1. TiNbMo<sub>6</sub> in Amm2, #38, V<sub>Mo</sub><sup>×</sup> center (site 1 of 4), 32-atom cell: PBEsol density of electronic states g(E) within roughly 0.4 eV on either side of the Fermi level 0.754 states/eV per atom
2. Rh<sub>2</sub>PdSb in I4/mmm, #139, V<sub>Rh</sub><sup>×</sup> center, 32-atom cell: r²SCAN density of electronic states g(E) within roughly 0.4 eV on either side of the Fermi level 0.813 states/eV per atom